Relaxed structures from a DFT study of these cases:
- MoO2Br2 adsorbed on a full inhibitor layer of (dimethylamino)trimethylsilane (bound by SiMe3(NMe2) → SiC5H14N* + ½ H2; 2.0 per nm²) on bare W(110)
- the reaction MoO2Br2 → MoO2Br* + Br* at a full inhibitor layer of (dimethylamino)trimethylsilane (bound by SiMe3(NMe2) → SiC5H14N* + ½ H2; 2.0 per nm²) on bare W(110)
- MoO2Br2 adsorbed on a full inhibitor layer of (dimethylamino)trimethylsilane (bound by SiMe3(NMe2) → SiC5H14N* + ½ H2; 2.0 per nm²), less one molecule per cell, on bare W(110)
- the reaction MoO2Br2 → MoO2Br* + Br* at a full inhibitor layer of (dimethylamino)trimethylsilane (bound by SiMe3(NMe2) → SiC5H14N* + ½ H2; 2.0 per nm²), less one molecule per cell, on bare W(110)

They can include metastable forms and reference structures, such as a clean host or a free molecule. Learned potentials proposed many of the starting structures, and made any amorphous part.

A slab (Br2C15H42MoN3O2Si3W84), relaxed in r2SCAN+rVV10 with the first 42 atoms held:
152
Lattice="12.9382 0 0 -5.9863 11.47 0 0 0 25" pbc="T T F"
W 3.862 0.273 6
W 11.586 0.819 6
W 6.373 1.365 6
W 1.159 1.912 6
W 8.883 2.458 6
W 3.669 3.004 6
W -1.545 3.55 6
W 6.179 4.096 6
W 0.965 4.643 6
W 8.69 5.189 6
W 3.476 5.735 6
W -1.738 6.281 6
W 5.986 6.827 6
W 0.772 7.374 6
W 8.497 7.92 6
W 3.283 8.466 6
W -1.931 9.012 6
W 5.793 9.558 6
W 0.579 10.104 6
W -4.635 10.651 6
W 3.09 11.197 6
W 0 0 8.235
W 7.724 0.546 8.235
W 2.51 1.092 8.235
W 10.235 1.639 8.235
W 5.021 2.185 8.235
W -0.193 2.731 8.235
W 7.531 3.277 8.235
W 2.317 3.823 8.235
W 10.042 4.37 8.235
W 4.828 4.916 8.235
W -0.386 5.462 8.235
W 7.338 6.008 8.235
W 2.124 6.554 8.235
W -3.09 7.101 8.235
W 4.635 7.647 8.235
W -0.579 8.193 8.235
W 7.145 8.739 8.235
W 1.931 9.285 8.235
W -3.283 9.832 8.235
W 4.441 10.378 8.235
W -0.772 10.924 8.235
W -1.777 6.284 10.425
W 5.806 9.546 10.445
W 3.87 0.27 10.471
W 11.606 0.841 10.491
W 6.377 1.379 10.471
W 1.176 1.921 10.501
W 8.891 2.473 10.495
W 3.677 2.98 10.472
W -1.55 3.554 10.467
W 6.188 4.113 10.486
W 0.957 4.617 10.484
W 8.66 5.183 10.479
W 3.471 5.719 10.47
W 5.965 6.816 10.477
W 0.779 7.392 10.49
W 8.475 7.909 10.474
W 3.276 8.465 10.479
W -1.927 9.022 10.456
W 0.588 10.112 10.49
W -4.62 10.668 10.475
W 3.08 11.192 10.47
W -0.478 5.482 12.508
W 0.022 0.004 12.608
W 10.262 1.603 12.61
W 5.077 2.147 12.585
W 4.794 4.951 12.649
W -3.126 7.086 12.573
W 4.579 7.663 12.604
W -0.563 8.204 12.645
W 7.128 8.755 12.591
W -3.261 9.803 12.598
W 4.424 10.346 12.599
W -0.712 10.891 12.599
W 7.774 0.532 12.69
W 7.564 3.264 12.682
W 2.35 3.765 12.682
W 2.083 6.57 12.682
W 2.538 1.061 12.752
W 9.997 4.371 12.764
W 7.289 6.038 12.756
W 1.93 9.314 12.815
W -0.149 2.719 12.957
O -1.278 4.37 14.046
O 0.398 6.737 13.959
C 9.496 0.261 14.335
H 4.267 10.851 14.498
Mo 0.759 4.705 14.574
C 8.961 3.817 14.661
H -2.551 7.422 14.694
H 10.109 1.101 14.771
H 7.89 3.478 14.794
H -3.76 9.999 14.835
H 6.631 10.493 14.865
N 2.555 0.605 15.145
Br 3.361 4.752 15.064
H 8.165 8.202 15.105
H -2.046 10.482 15.091
H 4.485 1.453 15.173
C 0.209 2.46 15.159
H 9.537 3.058 15.206
N 7.415 6.223 15.171
N 1.936 9.41 15.246
H 6.405 8.061 15.32
H 6.248 0.817 15.446
H 3.879 8.565 15.449
C -3.077 10.669 15.396
H 2.538 7.404 15.507
H -0.131 9.817 15.468
H 6.186 4.538 15.6
Si 8.967 5.417 15.633
C -2.644 6.727 15.559
C 7.376 7.634 15.599
H -0.746 2.623 15.681
H 0.908 3.177 15.73
H 5.386 6.112 15.652
H -1.661 6.276 15.704
H 0.318 8.112 15.689
Si 2.424 11.099 15.726
C 3.593 1.43 15.806
C 2.864 8.396 15.817
Si 0.958 0.97 15.923
H 3.248 2.45 15.939
C 6.301 5.579 15.898
C 0.615 9.141 15.881
C 6.8 10.958 15.85
C 6.992 0.717 16.229
H 5.826 11.288 16.214
H 7.399 1.716 16.421
H -2.817 7.396 16.413
H 7.159 10.175 16.523
H -3.177 10.398 16.459
H 7.489 7.725 16.69
H 3.86 1.014 16.785
H 2.852 8.422 16.912
H 6.457 5.639 16.982
H 0.677 9.273 16.97
Br 0.478 5.422 17.107
H 6.528 0.359 17.152
H 4.302 10.312 17.247
C 3.436 10.968 17.305
C 8.957 4.958 17.455
H 9.77 0.498 17.583
C 1.266 1.265 17.75
H 8.279 4.135 17.689
H 9.973 4.643 17.714
H 1.761 2.217 17.948
H 8.712 5.801 18.107
H 2.805 10.612 18.125
H 1.844 0.468 18.226
H 0.295 1.303 18.253

A slab (Br2C15H42MoN3O2Si3W84), relaxed in r2SCAN+rVV10 with the first 42 atoms held:
152
Lattice="12.9382 0 0 -5.9863 11.47 0 0 0 25" pbc="T T F"
W 3.862 0.273 6
W 11.586 0.819 6
W 6.373 1.365 6
W 1.159 1.912 6
W 8.883 2.458 6
W 3.669 3.004 6
W -1.545 3.55 6
W 6.179 4.096 6
W 0.965 4.643 6
W 8.69 5.189 6
W 3.476 5.735 6
W -1.738 6.281 6
W 5.986 6.827 6
W 0.772 7.374 6
W 8.497 7.92 6
W 3.283 8.466 6
W -1.931 9.012 6
W 5.793 9.558 6
W 0.579 10.104 6
W -4.635 10.651 6
W 3.09 11.197 6
W 0 0 8.235
W 7.724 0.546 8.235
W 2.51 1.092 8.235
W 10.235 1.639 8.235
W 5.021 2.185 8.235
W -0.193 2.731 8.235
W 7.531 3.277 8.235
W 2.317 3.823 8.235
W 10.042 4.37 8.235
W 4.828 4.916 8.235
W -0.386 5.462 8.235
W 7.338 6.008 8.235
W 2.124 6.554 8.235
W -3.09 7.101 8.235
W 4.635 7.647 8.235
W -0.579 8.193 8.235
W 7.145 8.739 8.235
W 1.931 9.285 8.235
W -3.283 9.832 8.235
W 4.441 10.378 8.235
W -0.772 10.924 8.235
W -1.769 6.284 10.43
W 5.804 9.538 10.449
W 3.866 0.268 10.47
W 11.604 0.835 10.49
W 6.371 1.372 10.462
W 1.168 1.915 10.497
W 8.888 2.466 10.483
W 3.671 2.982 10.469
W -1.548 3.553 10.46
W 6.187 4.097 10.46
W 0.961 4.633 10.48
W 8.665 5.183 10.478
W 3.472 5.722 10.483
W 5.971 6.814 10.486
W 0.772 7.399 10.482
W 8.483 7.91 10.472
W 3.271 8.452 10.507
W -1.931 9.026 10.462
W 0.587 10.108 10.49
W -4.62 10.671 10.477
W 3.083 11.187 10.47
W -0.445 5.497 12.509
W 10.248 1.594 12.596
W 5.037 2.177 12.592
W 4.794 4.869 12.62
W -3.123 7.087 12.59
W -0.543 8.202 12.648
W 7.138 8.729 12.604
W -3.261 9.805 12.599
W 4.417 10.335 12.619
W -0.729 10.899 12.603
W -5.963 11.451 12.615
W 7.753 0.533 12.674
W 7.564 3.257 12.657
W 2.268 3.781 12.692
W 9.999 4.363 12.733
W 7.328 6.021 12.716
W 2.099 6.561 12.742
W 4.648 7.7 12.657
W 2.519 1.073 12.77
W 1.916 9.323 12.802
W -0.182 2.667 12.93
O -1.239 4.307 13.991
O 0.39 6.711 14.019
C 9.444 0.3 14.313
H 4.123 10.84 14.539
C 9.019 3.733 14.616
Mo 0.705 4.661 14.606
H 10.105 1.112 14.728
Br 3.945 6.256 14.681
H -2.701 7.476 14.73
H 7.941 3.421 14.752
H 6.752 10.401 14.857
H 9.582 2.952 15.139
H -3.406 10.183 15.083
N 2.568 0.839 15.167
H 4.37 1.955 15.191
C 0.077 2.407 15.16
H -1.808 10.958 15.217
H 6.006 0.852 15.347
N 7.41 5.96 15.389
H 7.97 7.992 15.378
N 1.845 9.615 15.412
H -0.254 9.857 15.383
H 6.1 4.274 15.48
C -2.649 6.707 15.533
H -0.927 2.499 15.601
Si 9.056 5.3 15.639
H -1.625 6.33 15.556
C -2.843 11.007 15.551
H 2.954 2.87 15.687
H 6.257 7.703 15.694
Si 2.277 11.339 15.717
C 3.436 1.894 15.757
H 0.668 3.161 15.798
H 0.302 8.229 15.781
H 3.792 8.863 15.798
C 6.937 10.846 15.849
Si 0.925 0.976 15.928
C 7.267 7.337 15.896
C 0.496 9.292 15.929
C 6.769 0.902 16.116
C 6.465 5.072 16.128
H 2.454 7.715 16.051
H 7.066 1.949 16.215
C 2.773 8.746 16.167
H 5.957 11.037 16.293
H -2.794 7.301 16.445
H 5.611 5.646 16.476
H 7.433 10.083 16.455
H -2.867 10.857 16.642
H 3.67 1.666 16.803
H 6.931 4.634 17.016
Br 1.452 5.301 16.985
H 7.45 7.396 16.98
H 0.418 9.51 17.004
H 6.358 0.577 17.078
H 2.743 8.97 17.24
C 9.275 0.023 17.298
H 4.199 10.894 17.32
H 9.562 1.075 17.41
C 9.354 4.747 17.42
H 10.432 4.581 17.529
H 8.853 3.814 17.687
C 1.168 1.292 17.764
H 1.583 2.28 17.969
H 0.184 1.251 18.242
H 9.076 5.508 18.155
H 2.696 11.229 18.178
H 1.793 0.543 18.258

A slab (Br2C10H28MoN2O2Si2W84), relaxed in r2SCAN+rVV10 with the first 42 atoms held:
131
Lattice="12.9382 0 0 -5.9863 11.47 0 0 0 25" pbc="T T F"
W 3.862 0.273 6
W 11.586 0.819 6
W 6.373 1.365 6
W 1.159 1.912 6
W 8.883 2.458 6
W 3.669 3.004 6
W -1.545 3.55 6
W 6.179 4.096 6
W 0.965 4.643 6
W 8.69 5.189 6
W 3.476 5.735 6
W -1.738 6.281 6
W 5.986 6.827 6
W 0.772 7.374 6
W 8.497 7.92 6
W 3.283 8.466 6
W -1.931 9.012 6
W 5.793 9.558 6
W 0.579 10.104 6
W -4.635 10.651 6
W 3.09 11.197 6
W 0 0 8.235
W 7.724 0.546 8.235
W 2.51 1.092 8.235
W 10.235 1.639 8.235
W 5.021 2.185 8.235
W -0.193 2.731 8.235
W 7.531 3.277 8.235
W 2.317 3.823 8.235
W 10.042 4.37 8.235
W 4.828 4.916 8.235
W -0.386 5.462 8.235
W 7.338 6.008 8.235
W 2.124 6.554 8.235
W -3.09 7.101 8.235
W 4.635 7.647 8.235
W -0.579 8.193 8.235
W 7.145 8.739 8.235
W 1.931 9.285 8.235
W -3.283 9.832 8.235
W 4.441 10.378 8.235
W -0.772 10.924 8.235
W 3.913 0.249 10.432
W 11.589 0.824 10.496
W 6.373 1.373 10.467
W 1.136 1.915 10.451
W 8.884 2.454 10.485
W 3.663 2.99 10.494
W -1.546 3.55 10.471
W 6.174 4.111 10.497
W 0.941 4.649 10.454
W 8.684 5.176 10.489
W 3.473 5.728 10.469
W -1.743 6.266 10.48
W 5.982 6.825 10.464
W 0.776 7.388 10.486
W 8.487 7.895 10.475
W 3.284 8.475 10.477
W -1.929 9.01 10.469
W 5.807 9.564 10.461
W 0.588 10.105 10.492
W -4.65 10.644 10.458
W 3.074 11.185 10.484
W 2.499 0.965 12.532
W 10.26 1.64 12.63
W -0.361 5.444 12.649
W 2.112 6.58 12.606
W -3.086 7.051 12.631
W 4.582 7.658 12.603
W -0.602 8.217 12.63
W 7.128 8.751 12.602
W -3.31 9.723 12.595
W 4.431 10.365 12.618
W 7.741 0.512 12.665
W 5.083 2.217 12.725
W -0.193 2.703 12.703
W 7.548 3.239 12.663
W 2.304 3.872 12.66
W 10.007 4.381 12.691
W 4.802 4.949 12.659
W 7.295 6.036 12.743
W -0.813 10.931 12.677
W 0.04 -0.001 12.787
W 1.86 9.254 12.828
O 4.072 0.94 13.976
O 3.921 3.532 13.973
C 9.383 0.26 14.299
H 4.155 10.863 14.517
Mo 2.187 2.148 14.591
C 8.992 3.778 14.619
H 7.934 3.343 14.701
H 9.962 1.097 14.776
H -2.68 7.293 15.048
N 7.25 6.101 15.124
H 9.567 3.024 15.173
Br 0.051 3.693 15.152
H 5.156 5.834 15.234
N 1.88 9.358 15.209
H 6.239 7.946 15.313
H 8.005 8.091 15.251
H 6.085 4.339 15.428
H 2.662 7.411 15.446
H -0.232 9.581 15.409
Br 0.494 0.251 15.478
H 5.838 0.487 15.511
H 0.365 7.918 15.511
H 3.884 8.687 15.456
C 7.18 7.491 15.64
Si 8.776 5.286 15.691
C 6.063 5.4 15.675
Si 2.241 11.094 15.653
C 2.881 8.425 15.794
C 0.572 8.954 15.794
C -2.807 6.56 15.861
H -1.845 6.049 15.958
C 6.707 0.579 16.159
H 6.98 1.639 16.181
H 7.209 7.505 16.739
H 6.011 5.522 16.764
H -2.986 7.138 16.775
H 2.839 8.447 16.889
H 0.602 9.022 16.891
H 4.292 10.657 17.052
H 6.43 0.286 17.178
C 3.304 11.097 17.203
H 9.442 0.671 17.499
H 7.78 3.873 17.524
C 8.506 4.687 17.456
H 9.46 4.305 17.831
H 2.822 10.592 18.044
H 8.19 5.483 18.135

A slab (Br2C10H28MoN2O2Si2W84), relaxed in r2SCAN+rVV10 with the first 42 atoms held:
131
Lattice="12.9382 0 0 -5.9863 11.47 0 0 0 25" pbc="T T F"
W 3.862 0.273 6
W 11.586 0.819 6
W 6.373 1.365 6
W 1.159 1.912 6
W 8.883 2.458 6
W 3.669 3.004 6
W -1.545 3.55 6
W 6.179 4.096 6
W 0.965 4.643 6
W 8.69 5.189 6
W 3.476 5.735 6
W -1.738 6.281 6
W 5.986 6.827 6
W 0.772 7.374 6
W 8.497 7.92 6
W 3.283 8.466 6
W -1.931 9.012 6
W 5.793 9.558 6
W 0.579 10.104 6
W -4.635 10.651 6
W 3.09 11.197 6
W 0 0 8.235
W 7.724 0.546 8.235
W 2.51 1.092 8.235
W 10.235 1.639 8.235
W 5.021 2.185 8.235
W -0.193 2.731 8.235
W 7.531 3.277 8.235
W 2.317 3.823 8.235
W 10.042 4.37 8.235
W 4.828 4.916 8.235
W -0.386 5.462 8.235
W 7.338 6.008 8.235
W 2.124 6.554 8.235
W -3.09 7.101 8.235
W 4.635 7.647 8.235
W -0.579 8.193 8.235
W 7.145 8.739 8.235
W 1.931 9.285 8.235
W -3.283 9.832 8.235
W 4.441 10.378 8.235
W -0.772 10.924 8.235
W 3.895 0.247 10.431
W -1.565 3.573 10.437
W 11.582 0.831 10.47
W 6.369 1.369 10.471
W 1.162 1.912 10.493
W 8.88 2.469 10.491
W 3.675 2.994 10.463
W 6.181 4.112 10.474
W 0.951 4.641 10.478
W 8.674 5.183 10.488
W 3.46 5.709 10.481
W -1.758 6.264 10.483
W 5.98 6.829 10.46
W 0.781 7.388 10.478
W 8.49 7.908 10.474
W 3.284 8.471 10.468
W -1.924 9.013 10.467
W 5.815 9.574 10.464
W 0.597 10.109 10.489
W -4.627 10.649 10.463
W 3.072 11.182 10.472
W 2.563 1.084 12.58
W 10.238 1.627 12.598
W 5.061 2.202 12.606
W -0.244 2.729 12.624
W 4.824 4.912 12.615
W -0.354 5.523 12.633
W 2.128 6.553 12.616
W -3.107 7.096 12.61
W 4.594 7.662 12.578
W -0.591 8.18 12.594
W 7.139 8.762 12.609
W -3.306 9.776 12.64
W 4.419 10.35 12.607
W 7.747 0.498 12.676
W 7.549 3.257 12.664
W 7.298 6.07 12.72
W -0.761 10.958 12.653
W 9.973 4.337 12.804
W 1.89 9.221 12.818
W 2.363 3.826 12.944
W 6.947 11.454 12.917
C 9.427 0.267 14.307
Mo 1.23 1.856 14.543
H 4.256 10.911 14.494
H 7.694 3.414 14.718
C 8.75 3.849 14.687
O 0.192 0.231 14.81
H 9.981 1.128 14.772
O 2.121 3.567 14.82
Br -1.073 4.391 14.839
Br -2.312 10.611 14.928
H 4.945 5.856 14.992
N 7.042 6.16 15.092
H -2.696 7.14 15.136
H 9.307 3.084 15.242
H 6.01 7.999 15.155
H 7.775 8.157 15.201
N 2.011 9.302 15.208
H 5.879 4.388 15.36
H 2.841 7.368 15.388
H 4.034 8.677 15.379
H 6.053 0.598 15.504
C 5.817 5.461 15.545
H 0.542 7.82 15.534
H -0.089 9.476 15.494
C 6.929 7.56 15.556
C 3.05 8.382 15.743
Si 2.363 11.034 15.685
Si 8.513 5.348 15.775
C 0.736 8.856 15.829
C -3.119 6.662 16.032
C 6.856 0.529 16.233
H 7.207 1.546 16.438
H 5.636 5.632 16.613
H -2.278 6.232 16.578
H -3.538 7.457 16.655
H 6.889 7.617 16.653
H 3.046 8.384 16.839
H 0.804 8.902 16.925
H 4.46 10.573 17.001
H 6.466 0.118 17.169
C 3.477 11.006 17.198
H 9.62 0.572 17.513
H 7.347 3.984 17.542
C 8.117 4.757 17.517
H 9.026 4.329 17.951
H 3.027 10.477 18.042
H 7.802 5.571 18.176

A slab (Br2C10H28MoN2O2Si2W84), relaxed in r2SCAN+rVV10 with the first 42 atoms held:
131
Lattice="12.9382 0 0 -5.9863 11.47 0 0 0 25" pbc="T T F"
W 3.862 0.273 6
W 11.586 0.819 6
W 6.373 1.365 6
W 1.159 1.912 6
W 8.883 2.458 6
W 3.669 3.004 6
W -1.545 3.55 6
W 6.179 4.096 6
W 0.965 4.643 6
W 8.69 5.189 6
W 3.476 5.735 6
W -1.738 6.281 6
W 5.986 6.827 6
W 0.772 7.374 6
W 8.497 7.92 6
W 3.283 8.466 6
W -1.931 9.012 6
W 5.793 9.558 6
W 0.579 10.104 6
W -4.635 10.651 6
W 3.09 11.197 6
W 0 0 8.235
W 7.724 0.546 8.235
W 2.51 1.092 8.235
W 10.235 1.639 8.235
W 5.021 2.185 8.235
W -0.193 2.731 8.235
W 7.531 3.277 8.235
W 2.317 3.823 8.235
W 10.042 4.37 8.235
W 4.828 4.916 8.235
W -0.386 5.462 8.235
W 7.338 6.008 8.235
W 2.124 6.554 8.235
W -3.09 7.101 8.235
W 4.635 7.647 8.235
W -0.579 8.193 8.235
W 7.145 8.739 8.235
W 1.931 9.285 8.235
W -3.283 9.832 8.235
W 4.441 10.378 8.235
W -0.772 10.924 8.235
W 3.874 0.273 10.466
W 11.577 0.824 10.504
W 6.371 1.377 10.458
W 1.158 1.896 10.496
W 8.877 2.451 10.482
W 3.666 2.996 10.474
W -1.546 3.547 10.474
W 6.186 4.109 10.474
W 0.96 4.644 10.463
W 8.691 5.183 10.487
W 3.475 5.73 10.453
W -1.745 6.273 10.473
W 5.985 6.824 10.465
W 0.774 7.382 10.483
W 8.488 7.904 10.477
W 3.279 8.466 10.471
W -1.936 9.012 10.468
W 5.805 9.557 10.458
W 0.581 10.107 10.487
W -4.621 10.659 10.472
W 3.073 11.187 10.479
W 5.071 2.2 12.613
W -0.222 2.814 12.637
W 2.36 3.827 12.614
W 4.836 4.933 12.606
W 2.14 6.52 12.602
W -3.108 7.099 12.634
W 4.606 7.642 12.598
W -0.604 8.193 12.619
W 7.137 8.775 12.612
W -3.296 9.829 12.625
W 4.389 10.287 12.607
W -0.768 10.908 12.607
W 7.775 0.487 12.654
W 2.518 1.049 12.725
W 10.246 1.603 12.691
W 7.562 3.242 12.666
W 9.973 4.389 12.676
W -0.39 5.469 12.651
W 7.298 6.045 12.742
W -5.967 11.438 12.732
W 1.867 9.205 12.814
O 11.985 1.349 13.98
C 9.327 0.209 14.36
H 4.122 10.834 14.545
C 8.994 3.794 14.628
H 7.976 3.291 14.734
H 9.815 1.014 14.942
Mo 0.917 1.355 14.908
Br 3.332 2.426 15.025
H -2.778 7.344 15.008
N 7.201 6.069 15.117
H 9.633 3.075 15.161
H 5.117 5.707 15.16
N 1.862 9.222 15.166
H 5.624 0.11 15.35
Br -0.02 3.895 15.254
H 6.117 7.868 15.336
H 7.873 8.089 15.268
H -0.267 9.265 15.317
H 6.11 4.257 15.399
H 2.79 7.341 15.408
H 3.908 8.71 15.442
H 0.475 7.664 15.492
C 6.031 5.318 15.636
Si 2.093 10.978 15.61
Si 8.744 5.301 15.694
C 7.077 7.448 15.653
C 0.581 8.724 15.74
C -2.877 6.617 15.832
C 2.924 8.368 15.763
H 6.6 1.429 15.95
H -1.9 6.142 15.943
C 6.459 0.346 16.012
O 1.001 0.141 16.082
H 5.934 5.446 16.721
H -3.075 7.214 16.73
H 7.113 7.449 16.751
H 0.578 8.834 16.833
H 2.863 8.382 16.857
H 6.177 0.096 17.041
H 4.058 10.677 17.164
C 3.034 11.048 17.237
H 9.073 0.627 17.546
H 7.789 3.878 17.534
C 8.491 4.712 17.463
H 9.455 4.362 17.846
H 2.524 10.506 18.037
H 8.149 5.504 18.133

A slab (Br2C10H28MoN2O2Si2W84), relaxed in r2SCAN+rVV10 with the first 42 atoms held:
131
Lattice="12.9382 0 0 -5.9863 11.47 0 0 0 25" pbc="T T F"
W 3.862 0.273 6
W 11.586 0.819 6
W 6.373 1.365 6
W 1.159 1.912 6
W 8.883 2.458 6
W 3.669 3.004 6
W -1.545 3.55 6
W 6.179 4.096 6
W 0.965 4.643 6
W 8.69 5.189 6
W 3.476 5.735 6
W -1.738 6.281 6
W 5.986 6.827 6
W 0.772 7.374 6
W 8.497 7.92 6
W 3.283 8.466 6
W -1.931 9.012 6
W 5.793 9.558 6
W 0.579 10.104 6
W -4.635 10.651 6
W 3.09 11.197 6
W 0 0 8.235
W 7.724 0.546 8.235
W 2.51 1.092 8.235
W 10.235 1.639 8.235
W 5.021 2.185 8.235
W -0.193 2.731 8.235
W 7.531 3.277 8.235
W 2.317 3.823 8.235
W 10.042 4.37 8.235
W 4.828 4.916 8.235
W -0.386 5.462 8.235
W 7.338 6.008 8.235
W 2.124 6.554 8.235
W -3.09 7.101 8.235
W 4.635 7.647 8.235
W -0.579 8.193 8.235
W 7.145 8.739 8.235
W 1.931 9.285 8.235
W -3.283 9.832 8.235
W 4.441 10.378 8.235
W -0.772 10.924 8.235
W 3.881 0.264 10.448
W -1.56 3.558 10.431
W 11.587 0.83 10.481
W 6.37 1.378 10.457
W 1.168 1.908 10.488
W 8.878 2.459 10.483
W 3.654 2.976 10.487
W 6.179 4.118 10.477
W 0.948 4.629 10.47
W 8.678 5.187 10.484
W 3.468 5.719 10.47
W -1.746 6.27 10.471
W 5.976 6.833 10.467
W 0.781 7.384 10.483
W 8.485 7.908 10.476
W 3.28 8.463 10.473
W -1.931 9.014 10.467
W 5.809 9.564 10.457
W 0.588 10.102 10.484
W -4.614 10.685 10.487
W 3.077 11.18 10.472
W 10.24 1.639 12.613
W 5.083 2.172 12.587
W 4.824 4.919 12.6
W -0.424 5.455 12.602
W 2.119 6.557 12.611
W -3.106 7.08 12.617
W 4.598 7.661 12.603
W -0.594 8.196 12.621
W 7.131 8.752 12.59
W -3.26 9.812 12.594
W 4.401 10.352 12.593
W -0.743 10.911 12.604
W 0.017 0.029 12.719
W 7.748 0.5 12.653
W -0.222 2.737 12.679
W 7.563 3.264 12.659
W 2.291 3.826 12.702
W 10.004 4.372 12.7
W 7.318 6.053 12.756
W 1.881 9.219 12.822
W 2.587 1.065 12.882
C 9.356 0.279 14.31
H 4.082 10.868 14.53
C 8.974 3.742 14.622
O 2.497 1.173 14.746
H 7.962 3.221 14.716
H 9.924 1.089 14.829
Mo 0.756 2.151 14.985
H 9.627 3.026 15.139
H 5.137 5.842 15.133
N 7.24 6.066 15.123
H -2.648 7.147 15.176
N 1.93 9.332 15.186
H 5.643 0.207 15.335
Br 2.368 4.219 15.331
H 6.277 7.937 15.313
H 8.048 8.026 15.32
H 6.027 4.324 15.365
H 2.907 7.477 15.446
H -0.196 9.329 15.367
Br 6.84 11.151 15.352
H 3.995 8.872 15.451
C 6.015 5.385 15.615
H 0.581 7.748 15.558
Si 2.131 11.1 15.607
Si 8.728 5.206 15.743
C 7.192 7.447 15.665
C 3.02 8.512 15.783
C 0.669 8.814 15.787
H 6.608 1.53 15.945
C 6.479 0.445 15.995
H -1.875 5.829 16.045
C -2.802 6.407 15.972
O -0.39 2.743 16.11
H 5.908 5.502 16.7
H 7.178 7.438 16.764
H -2.941 6.957 16.909
H 2.971 8.542 16.877
H 0.68 8.941 16.877
H 6.202 0.187 17.023
H 4.103 10.866 17.152
C 3.077 11.229 17.222
H 9.114 0.818 17.494
H 7.611 3.767 17.479
C 8.362 4.56 17.468
H 9.291 4.139 17.866
H 2.573 10.71 18.042
H 8.041 5.343 18.16

A slab (Br2C10H28MoN2O2Si2W84), relaxed in r2SCAN+rVV10 with the first 42 atoms held:
131
Lattice="12.9382 0 0 -5.9863 11.47 0 0 0 25" pbc="T T F"
W 3.862 0.273 6
W 11.586 0.819 6
W 6.373 1.365 6
W 1.159 1.912 6
W 8.883 2.458 6
W 3.669 3.004 6
W -1.545 3.55 6
W 6.179 4.096 6
W 0.965 4.643 6
W 8.69 5.189 6
W 3.476 5.735 6
W -1.738 6.281 6
W 5.986 6.827 6
W 0.772 7.374 6
W 8.497 7.92 6
W 3.283 8.466 6
W -1.931 9.012 6
W 5.793 9.558 6
W 0.579 10.104 6
W -4.635 10.651 6
W 3.09 11.197 6
W 0 0 8.235
W 7.724 0.546 8.235
W 2.51 1.092 8.235
W 10.235 1.639 8.235
W 5.021 2.185 8.235
W -0.193 2.731 8.235
W 7.531 3.277 8.235
W 2.317 3.823 8.235
W 10.042 4.37 8.235
W 4.828 4.916 8.235
W -0.386 5.462 8.235
W 7.338 6.008 8.235
W 2.124 6.554 8.235
W -3.09 7.101 8.235
W 4.635 7.647 8.235
W -0.579 8.193 8.235
W 7.145 8.739 8.235
W 1.931 9.285 8.235
W -3.283 9.832 8.235
W 4.441 10.378 8.235
W -0.772 10.924 8.235
W 11.554 0.831 10.442
W 3.855 0.249 10.485
W 6.361 1.375 10.451
W 1.164 1.921 10.473
W 8.871 2.464 10.484
W 3.673 2.99 10.47
W -1.542 3.562 10.469
W 6.184 4.116 10.483
W 0.962 4.64 10.48
W 8.682 5.187 10.487
W 3.47 5.72 10.475
W -1.749 6.271 10.463
W 5.994 6.836 10.475
W 0.779 7.377 10.484
W 8.502 7.92 10.486
W 3.281 8.464 10.48
W -1.916 9.009 10.45
W 5.8 9.554 10.467
W 0.59 10.109 10.483
W -4.623 10.648 10.467
W 3.074 11.171 10.484
W 0.006 0.089 12.568
W 7.762 0.513 12.65
W 10.25 1.645 12.592
W 5.029 2.166 12.608
W -0.242 2.695 12.645
W 4.798 4.907 12.617
W -0.405 5.474 12.643
W 2.145 6.569 12.631
W -3.1 7.06 12.601
W 4.576 7.605 12.602
W -0.575 8.17 12.591
W -0.731 10.93 12.606
W 2.499 1.059 12.715
W 7.53 3.244 12.652
W 2.329 3.799 12.67
W 9.963 4.38 12.72
W 7.093 8.786 12.687
W 4.446 10.317 12.684
W 7.3 6.105 12.759
W 1.907 9.229 12.811
W -3.206 9.789 12.762
O 6.245 10.226 14.019
C 9.324 0.317 14.322
C 8.917 3.779 14.63
H 3.997 10.888 14.586
H 7.876 3.314 14.707
Br 0.586 4.067 14.747
Mo -4.779 10.869 14.697
H 9.907 1.128 14.823
O -3.307 9.765 14.767
N 7.167 6.064 15.145
H -2.79 7.283 15.105
H 9.514 3.029 15.164
H 5.074 5.765 15.172
N 1.864 9.365 15.186
H 5.603 0.285 15.315
H -0.272 9.415 15.284
H 6.017 4.276 15.353
H 6.146 7.899 15.385
H 7.918 8.035 15.411
H 2.79 7.492 15.486
H 0.461 7.813 15.48
H 3.904 8.861 15.537
C 5.974 5.329 15.632
Si 2.078 11.135 15.605
Si 8.69 5.262 15.729
C 7.071 7.425 15.727
C 0.566 8.874 15.727
C 2.909 8.524 15.83
H -1.923 6.008 15.947
C -2.884 6.527 15.896
C 6.435 0.497 15.99
H 6.587 1.58 15.956
Br 0.355 0.581 16.709
H 5.879 5.416 16.721
H -3.025 7.082 16.83
H 7.053 7.382 16.825
H 0.532 8.987 16.82
H 2.817 8.557 16.921
H 6.142 0.227 17.01
H 4.05 10.893 17.158
C 3.023 11.257 17.222
H 9.059 0.844 17.501
H 7.676 3.822 17.522
C 8.401 4.638 17.479
H 9.35 4.252 17.864
H 2.516 10.734 18.038
H 8.073 5.422 18.166
